Computed values

WC-type niobium nitride (sheared by +1.2% between the [1-100] and [11-20] axes) was studied in GGA-PBEsol, where its lowest q = 0 optical phonon frequency ν_opt (minus sign if imaginary) equals 523.7 cm⁻¹.

PbFCl (P4/nmm, no. 129) (using the BaFCl cell parameters) was studied in GGA-PBE (remark: without LO-TO splitting), where its highest-frequency Γ mode without LO–TO splitting equals 255 cm⁻¹.

PbHgTe₂ (P4/mmm, no. 123) was studied in GGA-PBEsol, where its mass density equals 9.055 g/cm³, its mean NN distance equals 3.119 Å, its unit cell dimension a equals 4.410 Å, its cell length c equals 6.251 Å and its mean distance d_avg of the 6 nearest atoms from the Pb site equals 3.121 Å.

MnCoPtPd (Pmmm, no. 47) was studied in GGA-PBE, where its magnetic moment equals 1.50 Bohr magnetons per atom.

As measured, unstrained CdTe (F-43m) has a band gap of 1.45 eV (bulk). Within HSE06, CdTe (I-4m2) (on the lattice of MnTe) is found to have a computed energy gap of 2.00 eV.

Within GGA-PBE, Cu2HgSnS4 (I-42m) is found to have a ΔHf of -0.29 eV per atom.

MgCd2HgS4 (P1) (P1 order with 67% unlike pairs) was studied in MACE-MPA-0 (machine-learned potential), where its Voigt–Reuss–Hill shear modulus equals 14.76 GPa, its Hill Young's modulus EH equals 40.30 GPa, its highest zone-center phonon frequency of the computed cell equals 316.6 cm⁻¹, its relative energy vs. Cm ordering equals -0.784 meV atom⁻¹, its ν (Hill average) equals 0.365 and its longitudinal wave speed cL in a polycrystal equals 3.856 km/s.

YScAlN3 (P3m1) was studied in GW (G0W0@LDA), where its computed energy gap equals 1.23 eV.